We ran r²SCAN on the 12 O atoms (those within 4 Å of the defect) at an O vacancy holding one H (charge +1; as H on metal; the missing O was bonded to 1 In, 1 Ga and 2 Zn; nearest metals Ga at 1.7 Å, Zn at 2.1 Å, Zn at 2.3 Å, In at 2.8 Å and Ga at 3.5 Å) in a-In–Ga–Zn–O with cation ratio In:Ga:Zn = 1:3:2 (remark: not checked against measurements; a learned potential made the glass; without the cell's charged background, about 0.2 eV higher per unit of positive charge) and found that its mean initial-state chemical shift in O 1s binding energy with respect to the same sites in the defect-free host is 0.19 eV. We ran B2GP-PLYP-D3(BJ)//ωB97X-D3(BJ) on the gas-phase dissociative ionization e⁻ + SiF2(NHtBu) → SiF(NHtBu) + F⁺ + 2 e⁻ (remark: not checked against measurements) and found that its reaction threshold energy from thermochemistry at 0 K is 21.91 eV. When SbEt3 adsorbed on α-cristobalite SiO2(101) with 4.9 single silanols per nm² (non-dissociative adsorption, θ = 0.61 nm⁻²) is calculated with r2SCAN+rVV10, the surface deformation energy is 0.12 eV, the adsorbate preparation energy is 0.07 eV, the interaction energy between the deformed adsorbate and the deformed surface is -0.86 eV and the nonlocal dispersion contribution to the adsorption energy is -0.39 eV. When a surface Rh atom (bonded to 9 Rh, and to O of the adsorbate; 0.1 Å above the adsorbate-free surface's top heavy atom) beside intact adsorbed acetic acid on bare Rh(111) (coverage 1.01 per nm²) is calculated with r2SCAN ΔSCF on r2SCAN+rVV10 geometries, the Rh 3d5/2 binding energy (referenced to the Fermi level, calibrated to one measured line) is 307.10 eV, the binding energy offset of the rhodium 3d5/2 photoemission peak from the substrate's own peak is -0.12 eV, the Rh 3d5/2 initial-state shift vs. the substrate line is -0.21 eV and the ΔBE_final(Rh 3d5/2) vs. substrate peak is 0.09 eV. We ran r2SCAN+rVV10 on a slab model of the monoclinic Hf0.5Zr0.5O2 (110) surface (P21/c, free-standing, 8 cation layers) (interleaved Hf and Zr planes, each face modified by 1 replacement(s) of one O with 2 F per 38 Å² cell) (remark: not checked against measurements) and found that its ⟨d_bond⟩ in cation layer 7 from the higher-E_vac face is 2.134 Å and its ⟨d_bond⟩ in cation layer 8 from the higher-E_vac face is 2.078 Å. When gaseous Y(tBu)Cl2 (name: (tert-butyl)dichloroyttrium) is calculated with ωB97M-V//ωB97X-D3(BJ), the cation relaxation energy (E_relaxed − E_neutral geometry) is -0.77 eV and the energy change on structural relaxation of the anion after vertical electron attachment is -0.36 eV. We ran harmonic transition-state theory on RPBE//rev-vdW-DF2 on CH3NCH2(a) → CH3NCH(a) + H(a) on HfN(100)-Hf/N (remark: the program warned about an electronic state) and found that its log10 of the forward rate coefficient in s⁻¹ at 200 °C is 5.4, its log10 of the forward rate coefficient in s⁻¹ at 300 °C is 6.7, its log10 of the forward rate coefficient in s⁻¹ at 400 °C is 7.7, its log10 of the reverse rate constant in s⁻¹ at 300 °C, per site at unit coverages is 7.0 and its log10 of the fraction of gas-phase collisions with the surface that lead to reaction at 300 °C is 0.0. When SiMe4 adsorbed on hydroxylated rutile SnO2(110), with 4.7 terminal OH and 4.7 bridging OH per nm² (non-dissociative adsorption, θ = 0.78 nm⁻²) is calculated with r2SCAN+rVV10, the net Bader charge of the adsorbate is 0.02 e and the vacuum level shift ΔE_vac due to adsorption is -0.07 eV. When Pd migration by the vacancy mechanism in rock-salt TiN (space group Fm-3m) (path: the lowest for long-range travel, on Ti's site, paired with a vacancy of Ti) is calculated with RPBE (remark: a rival form or path lies close; not checked against measurements), the migration volume (positive if pressure raises the barrier) is 5.3 Å³, the lowest slope of migration energy vs. tensile biaxial strain in the (001) plane among hop orientations is -165 meV/%, the dE_m/dε for in-plane biaxial strain, (001) plane (ε > 0 in tension, max. over orientations) is -115 meV/%, the minimum strain derivative of the migration barrier over orientations, uniaxial stress along [100] (tensile strain positive) is -68 meV/% and the largest (most positive) strain coefficient of the migration energy among orientations, under uniaxial tension along [100] is -27 meV/%. We ran r²SCAN on missing oxygen atom in amorphous In-Ga-Zn oxide with In, Ga and Zn in the atomic ratio 1:1:2 (Fermi energy at EC, chemical potential set by ½O2) (remark: a learned potential made the glass; not checked against measurements) and found that its standard deviation across samples of the minimum formation energy plus long-range diffusion barrier, charge +2 is 0.21 eV. When gaseous AlMe(OH) (name: hydroxo(methyl)aluminium) is calculated with ωB97M-V without VV10//ωB97X-D3(BJ) (remark: not checked against measurements), the static electronic polarizability (αxx + αyy + αzz)/3 is 8.73 Å³. We ran PBEsol (partly with r2SCAN force constants) + T-matrix and Boltzmann transport on an As dopant on a Ga site in α-Ga2O3 (space group R-3c) (q = +2, defect density 1×10²⁰ cm⁻³, without phonon-carrier scattering) (remark: the same calculation in r2SCAN missed its lab check on dopants that give free carriers; the defect's scattering is probably a little low) and found that its 300 K lattice thermal conductivity k⊥c is 14.2 W m-1 K-1 and its c-axis lattice thermal conductivity κL at room temperature is 14.8 W m-1 K-1. When gaseous Si(O)Me⁺ (singlet, cation of: methyloxosilicon) is calculated with ωB97X-D3(BJ), the zero-point energy is 1.085 eV, the lowest harmonic vibrational frequency is 191 cm^-1 and the highest normal-mode frequency (harmonic) is 3149 cm^-1. We ran r2SCAN+rVV10 on a free-standing (100) film of 4 cation layers cut from tetragonal (P42/nmc) ZrO2 (indexed on a 3.6 × 3.6 × 5.2 Å cell, bare) (remark: not checked against measurements; the film left that phase as it relaxed, and what it became depends on the search) and found that its ECoN in cation layer 1 from the surface (mean of both sides) is 5.6 and its ECoN in cation layer 2 from the surface (mean of both sides) is 6.4. When one Ne atom in hydrogenated amorphous silicon carbon nitride (SiCN:H) with 39 at.% H (model composition Si36N22C28H54) (at the bottleneck in one glass model, encircled by 12 Si, 5 C and 7 N atoms, centred 1.75 Å from the closest atom of the undistorted host, tightest contact 2.01 Å from guest Ne to host H) is calculated with rev-vdW-DF2 on r2SCAN+rVV10 geometries (remark: not checked against measurements; the glass is a bond-switching model), the activation energy of permeability (peak of the lowest-barrier path across the glass, gas-phase reference) is 0.82 eV and the Ea for diffusion (highest transition state on the easiest route through the glass vs. the most stable site) is 0.93 eV. When a single Nb adatom on the Co(0001) surface is calculated with transition-state theory on r2SCAN+rVV10 with RPBE's prefactor (remark: this method missed its lab check on barriers), the k_hop per path along the easiest direction (T = 25 °C) is 1.1e+09 s⁻¹, the k_hop per path along the easiest direction (T = 100 °C) is 5.4e+09 s⁻¹, the k_hop per path along the easiest direction (T = 250 °C) is 3.2e+10 s⁻¹ and the k_hop per path along the easiest direction (T = 400 °C) is 8.5e+10 s⁻¹. We ran r2SCAN ΔSCF on an O atom (neighbours Zn at 2.04 Å (which has 4 O), In at 2.15 Å (5 O), In at 2.18 Å (5 O), In at 2.26 Å (6 O)) in amorphous In-Zn oxide (In:Zn = 1:3) (defect-free, quenched sample 4) (remark: not checked against measurements; a learned potential made the glass) and found that its XPS chemical shift ΔEb of the O 1s level relative to its mean in the defect-free film is 0.57 eV. When the intermediate in the aqueous cleavage of the Si-C bond of SiF3-CH3 (a cluster model of a low-k organosilicate) by HF2⁻ (no further explicit waters, etchant at 1 mol/L, associative path; at this point: adduct) is calculated with ωB97M-V/SMD//B3LYP-D4, the bond order (Wiberg) of the Si–C linkage to the departing fragment is 0.78, the IAO charge on the central Si atom is 1.96 e and the intrinsic atomic orbital (IAO) charge of the departing carbon is -0.95 e. When 4H-SiC (P63mc) with Al on 1.56% of the Si sites (7.6×10²⁰ cm⁻³) (periodic array of neutral dopants, site beside 4 C (hexagonal), at the undoped r2SCAN lattice, site symmetry 3m, no spin-orbit coupling) is calculated with LAK on r2SCAN geometries (remark: not checked against measurements; another form is close in energy, and other methods may prefer it), the carrier group velocity at the Fermi surface divided by that of the pristine host band, corrected for the array's zone folding is 0.93, the spectral weight of the unfolded band at the Fermi surface is 83 %, the fraction of the band's weight on aluminum at the Fermi surface is 2.2 % and the host band weight on the substitution site before doping (at the Fermi surface) is 0.4 %. When SiICH3 adsorbed on Si-terminated tetragonal WSi2(112) is calculated with RPBE//rev-vdW-DF2 (remark: the same calculation in rev-vdW-DF2 missed its lab check), the formation energy w.r.t. CH4(g) + SiH4(g) + HI(g) + H2(g) is -0.58 eV. When a free-standing 0.86 nm thick (0001) film of Os (space group P63/mmc) (4 atomic layers, 300 K, current along [1-100]) is calculated with r²SCAN (remark: not checked against measurements), the ballistic-limit G/W is 16.0 G₀/nm, the conductance per unit cross-section in the ballistic limit is 1.43 ×10¹⁵ S/m², the area-normalized ballistic conductance relative to bulk is 1.28 and the conductivity ratio σ/σ_bulk assuming equal, constant relaxation times is 1.10. When adsorbed Si2H6 on a fluorinated wz-ZnO (10-10) surface carrying 11.9 F atoms per nm² (non-dissociative adsorption, θ = 0.75 nm⁻²) is calculated with r2SCAN+rVV10 (remark: the surface is metastable, as it has a lower form; at best metastable, as a reacted form is lower in r2SCAN+rVV10), the shortest bond from adsorbate H to surface Zn is 2.11 Å, the largest Δr(Si–H) upon adsorption is 0.025 Å and the largest adsorption-induced change in Si-Si bond length is 0.005 Å. When the gas-phase dissociative ionization e⁻ + TaF2 → TaF + F⁺ + 2 e⁻ is calculated with PBE0-D3(BJ)//ωB97X-D3(BJ) (remark: not checked against measurements; a ground state's spin is unsure), the reaction threshold energy from thermochemistry at 0 K is 24.08 eV. We ran PBEsol (partly with r2SCAN force constants) + T-matrix and Boltzmann transport on a Mg dopant on a Si site in β-N4Si3 (q = -2, defect density 1×10²⁰ cm⁻³, without phonon-carrier scattering) (remark: the same calculation in r2SCAN missed its lab check on dopants that give free carriers; the defect's scattering is probably a little low; this method makes the pure crystal's conductivity far too high) and found that its average phonon-defect scattering rate at 2 THz due to force-constant changes only is 1.1 ns⁻¹, its average phonon-defect scattering rate at 3 THz due to force-constant changes only is 12 ns⁻¹, its average phonon-defect scattering rate at 4 THz due to force-constant changes only is 22 ns⁻¹, its average phonon-defect scattering rate at 6 THz due to force-constant changes only is 190 ns⁻¹, its average phonon-defect scattering rate at 8 THz due to force-constant changes only is 170 ns⁻¹ and its average phonon-defect scattering rate at 12 THz due to force-constant changes only is 110 ns⁻¹. We ran ωB97M-V/C-PCM//B3LYP-D4 on the aqueous cleavage of the P-O bond of PO(OH)2-OPO(OH)2 (a cluster model of phosphosilicate glass) by F⁻ (1 M etchant, 3 more waters treated explicitly, associative channel) (remark: this method missed its lab check) and found that its maximum Gibbs energy rise from the reactants or any minimum to a later transition state at 25 °C is 75.2 kJ mol⁻¹ and its log10(k_Eyring/s⁻¹) per bond at 25 °C with 1 mol/L etchant is -0.4. When hexafluoroacetylacetone (enol) adsorbed on Si0.5Ge0.5(100)-(2×1), with one H on each dimer atom (coverage 0.82 per nm², reacted: C5H3O2F6 (with H from the surface, on Si)) is calculated with r2SCAN+rVV10 (remark: not checked against measurements; one random arrangement of the alloy; other products may be lower), the adsorption energy with surface reaction, referenced to the gas-phase molecule (exothermic negative) is -1.69 eV. When an In atom (with a share of the trapped electrons; neighbours O at 2.03, 2.18, 2.18 and 2.39 Å; nearest metal In at 2.83 Å; 1.65 Å from the defect) at an O vacancy (charge 0; the missing O was bonded to 3 In; nearest metals In at 1.6 Å, In at 2.0 Å, In at 2.3 Å, In at 3.6 Å and In at 3.6 Å) in non-crystalline In-Zn oxide of metal composition In:Zn = 2:1 is calculated with r²SCAN (remark: such values missed their lab check, which had only other elements; a learned potential made the glass; it may ionize in a larger cell), the ¹¹⁵In nuclear quadrupole coupling constant (C_Q) is -242 MHz and the electric field gradient asymmetry parameter is 0.46. We ran r²SCAN on substitutional Sn on the Ge site at the Lomer dislocation core in Ge (space group Fd-3m) (Burgers vector 1/2⟨110⟩, line along ⟨110⟩, glide plane (001), core structure: 5/7 ring, one defect per 16.1 Å of line) (remark: the crystal between the cell's cores is strongly sheared) and found that its shortest interatomic distance to Sn at the core in charge state 0 is 2.67 Å, its Löwdin charge on Sn at the dislocation core in charge state 0 is 0.24 e, its distance of the lowest-energy site from the dislocation core centre, charge state 0 is 2.8 Å and its Voronoi excess volume, before segregation, of its most favourable core site at charge 0 is 22.3 %. When a Ru dopant on an In site in bixbyite In2O3 (charge +2, spin 3/2, on the In site with 6 O at a mean 2.18 Å, about S6 symmetry, nucleus: In with 6 O at 2.10 to 2.33 Å, 3.36 Å from the atom with the most spin, mean of 6 alike) is calculated with DD-PBE0 on HSE06 geometries, the integrated spin magnetization in the atom's Voronoi volume is 0.009 electrons. We ran r²SCAN on a H interstitial next to a H interstitial in 2H-S2W (2H polytype, at the measured lattice, charge 0, atom: W with 6 S at 2.38 to 2.41 Å, 4.7 Å from the defect) and found that its net Bader charge on W in the ground state is 1.36 e and its change in W Bader charge relative to the perfect crystal is 0.00 e. We ran r2SCAN+rVV10 on the reaction O-H* + MoCl5 → O-MoCl4* + HCl at a full inhibitor layer of (dimethylamino)trimethylsilane (bound by SiMe3(NMe2) + H* → SiC3H9* + C2H7N; 3.4 per nm²), less one molecule per cell, on amorphous TiO2 with 4.1 OH/nm² (lateral cell area: 1.46 nm²) (remark: one patch of a glass that a learned potential made) and found that its Bader partial charge on the reacting O atom in the transition-state structure is -1.12 e, its Bader partial charge on the reacting H atom in the transition-state structure is 0.50 e, its Bader partial charge on the reacting Mo atom in the transition-state structure is 2.20 e and its Bader partial charge on the reacting Cl atom in the transition-state structure is -0.49 e. When the gas-phase ion-pair formation e⁻ + IrF2Cl → IrF2⁺ + Cl⁻ + e⁻ is calculated with CCSD(T)//ωB97X-D3(BJ) (remark: not checked against measurements), the reaction threshold energy from thermochemistry at 0 K is 9.50 eV.